First-principles data

We ran BLYP on rhombohedral YGa3O6 [R3] (remark: doubtful: it includes the strain energy of another functional's geometry) and found that its E_mix (ref. Ga2O3 and Y2O3, both R-3c) is 49.15 meV/atom.